Simulation summary

| Formula | Symmetry | Case | Method | Remark | Energy of substitution [eV] |
|---|---|---|---|---|---|
| SnGeSSe | Pm | In substituting for Ge (next to 3 S), 1 in 8 | r²SCAN+rVV10 | - | -0.3 |
| Hf2S | P63/mmc | Cl substituting for S, 1 in 8 | MS2 | doubtful: it includes the strain energy of another functional's geometry | 1.9 |
| Al2BiLuO6 | R3, rhombohedral | Sc-on-Bi substitution (Sc(Bi)), 1 in 4 | r2SCAN | - | -6.1 |
| TiNiSi2 | P4/mmm | Sc substituting for Ti, 1 in 8 | PET-OMat-S (machine-learned potential) | - | 0.2 |